r²SCAN gives the (0 0 1) surface of Sr₃MgGeN₄ [Pnna, #52] an ionisation energy of 2.6 eV.

r2SCAN, Reuss's bound at 300 K predicts that ScCu₂Al [Fm3̄m, #225] has a r2SCAN Reuss-averaged bulk modulus at 300 K of 112.1 GPa.

HSE06+D3 predicts that defect chalcopyrite ZnGa₂S₄ has an E_form of -0.9 eV per atom.

Meep, on r2SCAN+rVV10 gives ZnGeBiAs [I212121] a wire grid polarizer contrast ratio at 193 nm of 13.6 dB and a WGP transmittance at 193 nm of 30 %.

HSE06 predicts that DyMoO4Br [P-1] (remark: 4f levels left out) has a calculated min. direct gap of 3.23 eV.

r2SCAN+rVV10 predicts that Y3MgAl2 [P-3m1] has a total magnetic moment per atom of 0.0 μ_B/atom.

r2SCAN+rVV10 predicts that the (1 0 2) surface of AgCuAl₂S₄ [I4̄, #82] has a surface formation energy of 0.8 J/m2.

DD-RSH-CAM with spin-orbit coupling predicts that 2H delafossite YCuO₂ has a calculated VBM–CBM gap of 5.0 eV. When YCuO2 (phase not stated) is measured, the optical gap is 3.5 eV.